Simulation summary

r²SCAN+rVV10 on rescaled r²SCAN geometries gives the bound B–vacancy pair, with the vacancy on the Nb site, in niobium monocarbide (Fm-3m) (remark: not checked against measurements) a log₁₀(N_vac/N_host) for a trapped B fraction of 0.5 at T = 100 °C of -45.5, a log₁₀(N_vac/N_host) for a trapped B fraction of 0.5 at T = 400 °C of -25.4 and a log₁₀(N_vac/N_host) for a trapped B fraction of 0.5 at T = 800 °C of -16.1.

PBEsol on rescaled r²SCAN geometries predicts that B trapped at a vacancy of O in IrO2 (P42/mnm) (remark: not checked against measurements) has a log₁₀(N_vac/N_host) for a trapped B fraction of 0.5 at T = 100 °C of -13.6, a log₁₀(N_vac/N_host) for a trapped B fraction of 0.5 at T = 400 °C of -7.8 and a log₁₀(N_vac/N_host) for a trapped B fraction of 0.5 at T = 800 °C of -5.1.